DFT results

Cu2GaBiO6 (R3); GGA-PBEsol; lowest q = 0 optical phonon frequency ν_opt (minus sign if imaginary) 83.98 cm^-1